{"formula": "orthorhombic NiRh₂Cs₂S₄", "sg": "No. 67", "xc": "r²SCAN", "theoretical density [g/cc]": 4.790, "average nearest-neighbor distance ⟨d_NN⟩ [Å]": 2.507, "cell parameter a [Å]": 10.03, "cell length b [Å]": 14.86, "c [Å]": 6.126}
{"formula": "monoclinic C₁₄H₂₄Pb₂", "sg": "No. 12", "xc": "HSE06+D3", "theoretical density [g/cc]": 2.265, "average nearest-neighbor distance ⟨d_NN⟩ [Å]": 1.149, "cell parameter a [Å]": 14.61, "cell length b [Å]": 10.99, "c [Å]": 5.836, "β (conventional cell) [deg]": 108.2}
{"formula": "trigonal Bi₃Al₂Ga", "sg": "No. 156", "xc": "r²SCAN", "theoretical density [g/cc]": 6.458, "average nearest-neighbor distance ⟨d_NN⟩ [Å]": 2.752, "cell parameter a [Å]": 4.483, "c [Å]": 22.18, "average Bi-site bond length (4 nearest neighbors) [Å]": 2.754}
{"formula": "orthorhombic ordered CaCuAs₀.₅Sb₀.₅", "sg": "No. 51", "xc": "r²SCAN", "theoretical density [g/cc]": 5.144, "average nearest-neighbor distance ⟨d_NN⟩ [Å]": 2.677}
{"formula": "SrBiSbB2O7", "sg": "R3", "xc": "HSE", "theoretical density [g/cc]": 5.713, "average nearest-neighbor distance ⟨d_NN⟩ [Å]": 1.655, "cell parameter a [Å]": 5.027, "c [Å]": 21.99, "average Sr-site bond length (6 nearest neighbors) [Å]": 2.592}
{"formula": "tetragonal NiRhMnHf", "sg": "No. 111", "xc": "GGA-PBEsol", "theoretical density [g/cc]": 11.38, "average nearest-neighbor distance ⟨d_NN⟩ [Å]": 2.626, "cell parameter a [Å]": 6.346, "c [Å]": 5.723, "average Ni-site bond length (14 nearest neighbors) [Å]": 2.837}
{"formula": "Zr4GeSSe9", "sg": "Cm", "xc": "r2SCAN+D3(BJ)", "theoretical density [g/cc]": 5.252, "average nearest-neighbor distance ⟨d_NN⟩ [Å]": 2.617, "cell parameter a [Å]": 22.98, "cell length b [Å]": 3.729, "c [Å]": 9.011, "β (conventional cell) [deg]": 104.8}
{"formula": "LuSiNO2", "sg": "Imma", "xc": "r²SCAN", "theoretical density [g/cc]": 8.837, "average nearest-neighbor distance ⟨d_NN⟩ [Å]": 1.907, "cell parameter a [Å]": 5.045, "cell length b [Å]": 7.198, "c [Å]": 5.155, "average Si-site bond length (6 nearest neighbors) [Å]": 1.829}
{"formula": "hexagonal AuK₂", "sg": "No. 191", "xc": "r²SCAN", "theoretical density [g/cc]": 4.583, "average nearest-neighbor distance ⟨d_NN⟩ [Å]": 3.379, "cell parameter a [Å]": 5.565, "c [Å]": 3.717, "average Au-site bond length (14 nearest neighbors) [Å]": 3.713}
{"formula": "trigonal Pd₃CoGe₂", "sg": "No. 156", "xc": "GGA-PBEsol", "theoretical density [g/cc]": 10.36, "average nearest-neighbor distance ⟨d_NN⟩ [Å]": 2.496, "cell parameter a [Å]": 4.147, "c [Å]": 11.27, "mean first-shell distance at the Pd site [Å]": 2.777}
{"formula": "rock-salt InAs", "sg": "Fm-3m", "observed": "InAs (sphalerite, F-43m): density = 5.66 g/cm³", "xc": "r²SCAN", "theoretical density [g/cc]": 6.859, "average nearest-neighbor distance ⟨d_NN⟩ [Å]": 2.843, "cell parameter a [Å]": 5.685, "average As-site bond length (6 nearest neighbors) [Å]": 2.843}
{"formula": "rhombohedral CdCs₄As₂", "sg": "No. 166", "xc": "HSE", "theoretical density [g/cc]": 3.834, "average nearest-neighbor distance ⟨d_NN⟩ [Å]": 3.184, "cell parameter a [Å]": 6.380, "c [Å]": 29.26, "mean first-shell distance at the Cs site [Å]": 4.071}
{"formula": "Mg2Zn2SeTe3", "sg": "P-4m2", "xc": "HSE", "theoretical density [g/cc]": 4.495, "average nearest-neighbor distance ⟨d_NN⟩ [Å]": 2.654, "cell parameter a [Å]": 4.360, "c [Å]": 12.46, "average Mg-site bond length (4 nearest neighbors) [Å]": 2.766}
{"formula": "orthorhombic Sc₂PSe", "sg": "No. 59", "xc": "r²SCAN", "theoretical density [g/cc]": 4.229, "average nearest-neighbor distance ⟨d_NN⟩ [Å]": 2.613, "cell parameter a [Å]": 3.797, "cell length b [Å]": 5.365, "c [Å]": 7.704, "average P-site bond length (6 nearest neighbors) [Å]": 2.623}
{"formula": "orthorhombic Al₆Ta₅", "sg": "No. 65", "xc": "r²SCAN", "theoretical density [g/cc]": 9.816, "average nearest-neighbor distance ⟨d_NN⟩ [Å]": 2.649, "cell parameter a [Å]": 4.427, "cell length b [Å]": 28.52, "c [Å]": 2.858, "mean first-shell distance at the Al site [Å]": 2.586}
{"formula": "tetragonal AlCu₄Lu₅", "sg": "No. 123", "xc": "r²SCAN", "theoretical density [g/cc]": 9.814, "average nearest-neighbor distance ⟨d_NN⟩ [Å]": 2.915, "cell parameter a [Å]": 3.372, "c [Å]": 17.20, "mean first-shell distance at the Lu site [Å]": 3.026}
{"formula": "trigonal ordered GeZnSe₀.₅Te₁.₅", "sg": "No. 156", "xc": "r2SCAN+rVV10", "theoretical density [g/cc]": 4.798, "average nearest-neighbor distance ⟨d_NN⟩ [Å]": 2.614, "cell parameter a [Å]": 4.075, "c [Å]": 17.75, "average Ge-site bond length (3 nearest neighbors) [Å]": 2.781}
{"formula": "monoclinic ordered BeBr₁.₅I₀.₅", "sg": "No. 8", "xc": "HSE06+D3", "theoretical density [g/cc]": 3.411, "average nearest-neighbor distance ⟨d_NN⟩ [Å]": 2.220, "cell parameter a [Å]": 12.55, "cell length b [Å]": 5.648, "c [Å]": 5.923, "β (conventional cell) [deg]": 116.8}
{"formula": "orthorhombic manganese disulfide (MnS₂)", "sg": "No. 42", "observed": "MnS2 (Pa-3): density = 3.46 g/cm³", "xc": "r2SCAN+D3(BJ)", "theoretical density [g/cc]": 3.606, "average nearest-neighbor distance ⟨d_NN⟩ [Å]": 2.366, "cell parameter a [Å]": 3.319, "cell length b [Å]": 11.57, "c [Å]": 5.709, "average Mn-site bond length (6 nearest neighbors) [Å]": 2.370}
{"formula": "VNbCo6", "sg": "P-6m2", "xc": "GGA-PBEsol", "theoretical density [g/cc]": 9.404, "average nearest-neighbor distance ⟨d_NN⟩ [Å]": 2.436, "cell parameter a [Å]": 5.017, "c [Å]": 4.029, "average Nb-site bond length (12 nearest neighbors) [Å]": 2.518}
{"formula": "rhombohedral Ni₂PtTe₃Se₃", "sg": "No. 146", "xc": "r2SCAN+rVV10", "theoretical density [g/cc]": 8.166, "average nearest-neighbor distance ⟨d_NN⟩ [Å]": 2.490, "cell parameter a [Å]": 6.541, "c [Å]": 15.35, "average Ni-site bond length (6 nearest neighbors) [Å]": 2.494}
{"formula": "tetragonal Al₅NbTa₂", "sg": "No. 139", "xc": "r²SCAN", "theoretical density [g/cc]": 7.563, "average nearest-neighbor distance ⟨d_NN⟩ [Å]": 2.783, "cell parameter a [Å]": 3.936, "c [Å]": 16.71, "average Ta-site bond length (12 nearest neighbors) [Å]": 2.840}
{"formula": "monoclinic In₃Ag₃Ni₄", "sg": "No. 10", "xc": "r²SCAN", "theoretical density [g/cc]": 8.974, "average nearest-neighbor distance ⟨d_NN⟩ [Å]": 2.577, "cell parameter a [Å]": 5.230, "cell length b [Å]": 4.193, "c [Å]": 7.629, "β (conventional cell) [deg]": 93.03}
{"formula": "orthorhombic Cd₄BeSe₃Te₂", "sg": "No. 44", "xc": "r²SCAN", "theoretical density [g/cc]": 5.490, "average nearest-neighbor distance ⟨d_NN⟩ [Å]": 2.618, "cell parameter a [Å]": 4.277, "cell length b [Å]": 4.313, "c [Å]": 31.18, "average Cd-site bond length (4 nearest neighbors) [Å]": 2.711}
{"formula": "Sc5TiRu8In2", "sg": "P2/m", "xc": "r²SCAN", "theoretical density [g/cc]": 8.475, "average nearest-neighbor distance ⟨d_NN⟩ [Å]": 2.699, "cell parameter a [Å]": 7.761, "cell length b [Å]": 4.500, "c [Å]": 7.809, "β (conventional cell) [deg]": 109.7}
{"formula": "W3RuN4", "sg": "Fmm2", "xc": "r²SCAN", "theoretical density [g/cc]": 14.18, "average nearest-neighbor distance ⟨d_NN⟩ [Å]": 2.119, "cell parameter a [Å]": 5.761, "cell length b [Å]": 11.37, "c [Å]": 10.14}
{"formula": "monoclinic ordered Ga₀.₃₇₅Al₀.₆₂₅P₀.₁₂₅As₀.₈₇₅", "sg": "No. 6", "xc": "r²SCAN", "theoretical density [g/cc]": 4.147, "average nearest-neighbor distance ⟨d_NN⟩ [Å]": 2.433, "cell parameter a [Å]": 6.912, "cell length b [Å]": 3.996, "c [Å]": 13.24, "β (conventional cell) [deg]": 100.1}
{"formula": "Pt3Ag2Cu2", "sg": "C2/m", "xc": "GGA-PBEsol", "theoretical density [g/cc]": 15.21, "average nearest-neighbor distance ⟨d_NN⟩ [Å]": 2.655, "cell parameter a [Å]": 9.033, "cell length b [Å]": 2.756, "c [Å]": 8.166, "β (conventional cell) [deg]": 94.37}
{"formula": "monoclinic V₃BaO₈", "sg": "No. 12", "xc": "r²SCAN", "theoretical density [g/cc]": 3.824, "average nearest-neighbor distance ⟨d_NN⟩ [Å]": 1.808, "cell parameter a [Å]": 8.743, "cell length b [Å]": 5.521, "c [Å]": 7.536, "β (conventional cell) [deg]": 93.43}
{"formula": "rhombohedral Ti₃Te₄", "sg": "No. 166", "xc": "r2SCAN+rVV10", "theoretical density [g/cc]": 5.991, "average nearest-neighbor distance ⟨d_NN⟩ [Å]": 2.720, "cell parameter a [Å]": 3.717, "c [Å]": 45.46, "average Ti-site bond length (6 nearest neighbors) [Å]": 2.820}
{"formula": "tetragonal CoRu₂MgC", "sg": "No. 123", "xc": "r²SCAN", "theoretical density [g/cc]": 8.109, "average nearest-neighbor distance ⟨d_NN⟩ [Å]": 2.105, "cell parameter a [Å]": 4.036, "c [Å]": 3.739, "average Ru-site bond length (2 nearest neighbors) [Å]": 2.018}
{"formula": "trigonal Sn₂ScN₃", "sg": "No. 164", "xc": "r²SCAN", "theoretical density [g/cc]": 6.784, "average nearest-neighbor distance ⟨d_NN⟩ [Å]": 2.339, "cell parameter a [Å]": 3.324, "c [Å]": 8.296, "average Sn-site bond length (6 nearest neighbors) [Å]": 2.408}